formula  space group  case  theory  remark  result
monoclinic ZrO2  P21/c  Mo on Zr's site, charge +1, spin 1/2, about C1 symmetry, nucleus: Zr with 7 O at 2.05 to 2.27 Å, 3.43 Å from the atom with the most spin  HSE  hardly checked against measurements for such a metal; the isotropic part is numerically unsure by about 3 MHz; the isotropic part lacks core polarization  ⁹¹Zr isotropic hyperfine coupling constant -15.7 MHz
gas-phase oxidative addition WCp2 + GeH4 → WH(GeH3)Cp2  -  -  ωB97X-D3(BJ)  spin-contaminated  activation entropy ΔS‡ at 298 K and 1 bar for the singlet pathway from isolated reactants -126.5 J/(mol K); zero-point energy correction to the activation enthalpy from separated reactants (singlet pathway) 2.5 kJ/mol
low quartz (silicon(IV) oxide)  -  B(i), net spin 1 μB at charge 0 and 0 μB at charge -1, in a metastable form at charge -1  HSE  one charge is never the lowest (negative U); a lower electronic state was found; one vibration describes it poorly; such values missed their lab check  Huang–Rhys factor S for relaxation in charge state 0 from the geometry of charge state -1 89; effective phonon energy ħΩ in charge state 0, along the 0/-1 configuration coordinate 24 meV; Huang–Rhys factor S for relaxation in charge state -1 from the geometry of charge state 0 52; effective phonon energy ħΩ in charge state -1, along the 0/-1 configuration coordinate 40 meV; free-to-bound emission linewidth at 0 K (hole capture in charge state -1) 0.64 eV
gaseous Ir(Me-amd)2  -  name: bis(N,N'-dimethylacetamidinato)iridium  binary-encounter-Bethe (BEB) theory on G0W0 levels//ωB97X-D3(BJ)  not checked against measurements  peak electron-impact TICS 43.4 Å²; electron energy at which the ionization cross section peaks 70 eV